First-principles data

When B$_{2}$BaO$_{6}$Sn (space group R$\bar{3}$) is calculated with MACE-MPA-0 (machine-learned potential), the volume is 13.4 Å³/atom.

When trigonal Br6 Li1 Rb2 Rh1 (space group P-3m1) (uniaxial strain ∥ [11-20]: +3%) is calculated with PBEsol, the calculated band gap is 1.39 eV.

We ran PBEsol on Sc2Si2O7 (space group P21/c) and found that its formation energy is -3.24 eV/atom.

We ran HSE06 on Y2AuIn (space group P4/mmm) and found that its density of states within about 0.2 eV of the Fermi level is 0.417 states/eV per atom.

We ran LAK on SrAg5 (space group P6/mmm) (-1.5% biaxial strain in the (11-20) plane) and found that its calculated band gap is 0.00 eV.

When Br$_{6}$K$_{2}$LaRb (space group R3) is calculated with r2SCAN, the volume is 41.8 Å³/atom.

When AlW (space group Fd$\bar{3}$m) is calculated with vdW-DF3-opt1, the density of states within about 0.2 eV of the Fermi level is 0.254 states/eV per atom and the mean Fermi velocity is 4.250 10⁵ m/s.

We ran rigid-ion Morse (force field) on ordered Mg$_{0.5}$Zn$_{0.5}$O (space group R3m) ((10$\bar{1}$0)-plane biaxial strain: +3.6%) and found that its volume is 12.2 Å³/atom.

When CdCu$_{2}$GeSe$_{2}$Te$_{2}$ (space group C2) is calculated with optPBE-vdW, the formation energy is -0.24 eV/atom.

When MnNiYZn (space group R3m) is calculated with HSE06, the formation energy is -0.19 eV/atom.

We ran MS-PBEl on Ba4PTe2I (space group I4/mmm) and found that its mean electron effective mass is 0.40 m_e.

When Ca4Mg (space group I4/m) is calculated with LDA, the density of states within about 0.2 eV of the Fermi level is 1.229 states/eV per atom.

We ran r2SCAN on scheelite-type CaMoO4 (space group I41/a) (-1% uniaxial strain along [001]) and found that its energy relative to the unstrained cell is 0.450 meV/atom and its uniaxial stress, positive in tension is -1.123 GPa.

We ran rev-vdW-DF2 on zirconium disulfide (ZrS$_{2}$) (space group P6$_{3}$mc) ((0001)-plane biaxial strain: -4.5%, cell clamped out of plane) and found that its energy relative to the unstrained cell is 50.66 meV/atom and its mean in-plane stress, positive in tension is -8.656 GPa.

We ran HSEsol on HfNi$_{2}$P$_{2}$ (space group I4/mmm) and found that its lowest optical phonon at the zone centre (negative if imaginary) is 133.5 cm⁻¹.

We ran r2SCAN on Ba$_{2}$Br$_{2}$FH (space group P$\bar{4}$m2) (remark: without LO-TO splitting) and found that its highest zone-center phonon frequency is 816 cm-1.

When Ag$_{10}$AuPt (space group Fmmm) ((100)-plane biaxial strain: +1.5%) is calculated with MACE-MPA-0 (machine-learned potential), the lowest optical phonon at the zone centre (negative if imaginary) is 38.83 cm⁻¹.

We ran PBEsol on CGa$_{2}$Ti$_{6}$ (space group P4/mmm) (+2% strain along [001], no Poisson relaxation) (remark: without LO-TO splitting) and found that its highest zone-center phonon frequency is 723 cm-1.

When NS$_{2}$ (space group Im$\bar{3}$) is calculated with HSE06+D3(BJ), the volume is 20.4 Å³/atom.

When Ga8TeSe7 (space group P3m1) (-0.75% uniaxial strain along [11-20]) is calculated with MVS, the calculated band gap is 1.59 eV.

We ran r²SCAN+D3(BJ) on Ga$_{2}$Na$_{2}$S$_{3}$Se (space group R3m) and found that its density of states within about 0.2 eV of the Fermi level is 0.682 states/eV per atom.

We ran mBEEF on AsPdSc (space group F$\bar{4}$3m) and found that its formation energy is -1.17 eV/atom.

We ran r²SCAN+D3(BJ) on HfSe$_{2}$Te$_{2}$V (space group P2/m) (at the lattice parameters of HfZrSe$_{2}$Te$_{2}$) (remark: without LO-TO splitting) and found that its highest zone-center phonon frequency is 211 cm-1.

We ran LDA on F$_{4}$Tl$_{2}$V (space group I4/mmm) and found that its density of states within about 0.2 eV of the Fermi level is 0.540 states/eV per atom, its spin polarisation near the Fermi level is 70.63 % and its largest spin moment on one atom is 2.310 μB.